{"formula": "ferroelectric orthorhombic ZrO2(100) surface", "case": "t_film = 5.3 Å", "xc": "PBE", "VBM depth below vacuum [eV]": 7.31}
{"formula": "rock-salt PbS", "case": "Va_S^{×} defect, 32-atom supercell, Pb-rich conditions", "xc": "r²SCAN", "formation enthalpy [eV]": 1.06}
{"formula": "AlAs", "case": "(110) film, about 14 Å thick, with Sb for the outermost As", "xc": "r²SCAN", "electron affinity [eV]": 4.42}
{"formula": "β-MoSi2", "sg": "P6222", "case": "(0001) surface, 11.0 Å film", "xc": "PBEsol", "surface energy σ [J/m²]": 2.29}
{"formula": "Cr2S3", "sg": "R-3, no. 148", "case": "Va_Cr^{×} defect (site 3 of 3), 30-atom supercell, Cr-rich conditions", "xc": "SCAN", "remark": "doubtful: it includes the strain energy of another functional's geometry", "formation enthalpy [eV]": 5.07}
{"formula": "stishovite (SiO2)", "sg": "P42/mnm", "case": "(100) surface, 19.0 Å film", "observed": "SiO2 (phase not stated): electron affinity 0.9 eV", "xc": "PBE", "electron affinity [eV]": 3.92}
{"formula": "FeB", "case": "(001)-oriented slab, t ≈ 8 Å, outermost Fe atoms replaced with Mn", "xc": "PBEsol", "work function Φ [eV]": 4.69}
{"formula": "La3Mg(111) surface", "sg": "Pm-3m, no. 221", "case": "t_film = 14.5 Å", "xc": "PBEsol", "computed Eg [eV]": 0.00}
{"formula": "Cr2SbTe", "sg": "P-6m2, no. 187", "xc": "PBEsol", "a-axis lattice constant [angstrom]": 3.996, "unit-cell edge length c [angstrom]": 5.816, "density ρ [g/cc]": 7.295, "average nearest-neighbor distance ⟨dNN⟩ [angstrom]": 2.721, "minimum distance between any two atoms [angstrom]": 2.716}
{"formula": "CuAl3", "sg": "R-3m", "xc": "SevenNet-0 (machine-learned potential)", "V/N [Å³/atom]": 15.2}
{"formula": "Cd3SeTe2(100) surface", "sg": "I-4m2, no. 119", "case": "t_film = 9.0 Å", "xc": "PBEsol", "computed Eg [eV]": 1.27}
{"formula": "ε-Ag3Sn(100) surface", "case": "t_film = 9.8 Å", "xc": "PET-MAD-S 1.6 (machine-learned potential)", "surface energy σ [J/m²]": 0.72}
{"formula": "GeSi3O8", "sg": "Cmmm, no. 65", "xc": "SevenNet-l3i5 (machine-learned potential)", "V/N [Å³/atom]": 8.4}
{"formula": "Si3H", "case": "two-dimensional structure, F substituted for the outermost H atoms", "xc": "PBE", "average nearest-neighbor distance ⟨dNN⟩ [angstrom]": 2.000, "out-of-plane distance between the outermost atoms [angstrom]": 10.31, "distance from a substituent to the closest unsubstituted atom of the slab [angstrom]": 1.636}
{"formula": "Ti3PtSi4", "sg": "Pm, no. 6", "case": "Al_Si defect (site 2 of 4), x_Al = 12.5%", "xc": "PBE", "density of electronic states g(E) within roughly 0.4 eV on either side of the Fermi level [states/eV per atom]": 0.571}
{"formula": "BaZn2P2", "sg": "I4/mmm", "case": "neutral P vacancy, 25-atom cell, from the pure elements", "xc": "PBEsol", "formation enthalpy [eV]": 1.87}
{"formula": "MnZn(110) surface", "sg": "Pm-3m, no. 221", "case": "t_film = 4.2 Å", "xc": "PET-OMat-S (machine-learned potential)", "surface energy σ [J/m²]": 1.34}
{"formula": "BN", "sg": "Fmm2, no. 42", "case": "two-dimensional structure, 2-layer", "xc": "rev-vdW-DF2", "VBM depth below vacuum [eV]": 5.92}
{"formula": "CaBi2(001) surface", "sg": "Cmcm, no. 63", "case": "t_film = 4.5 Å", "xc": "r²SCAN", "average nearest-neighbor distance ⟨dNN⟩ [angstrom]": 3.077, "slab thickness between the outermost nuclei [angstrom]": 2.754, "minimum distance between any two atoms [angstrom]": 2.950}
{"formula": "NaPb2ReO6", "sg": "Fm-3m, no. 225", "xc": "PBEsol", "one-third of the trace of the high-frequency dielectric tensor": 7.262, "polarization-averaged long-wavelength refractive index": 2.695, "birefringence Δn (ne − no)": 0.000}
{"formula": "Ga4Se3S", "sg": "Cm", "xc": "PBEsol+D3", "computed Eg [eV]": 1.05}
{"formula": "β-GaSe", "sg": "P63/mmc", "case": "sheet, 2 layers", "observed": "GaSe (phase not stated): ionisation energy 5.4 eV", "xc": "r²SCAN+D3(BJ)", "VBM depth below vacuum [eV]": 5.71}
{"formula": "Hf2Ge3SiN8", "sg": "Pm, no. 6", "xc": "PET-MAD-S 1.6 (machine-learned potential)", "V/N [Å³/atom]": 13.4}
{"formula": "Cu3Sn", "case": "(0001)-oriented slab, t ≈ 9 Å, outermost Sn atoms replaced with Au", "xc": "PBEsol", "remark": "doubtful", "density of electronic states g(E) within roughly 0.2 eV on either side of the Fermi level [states/eV per atom]": 0.275}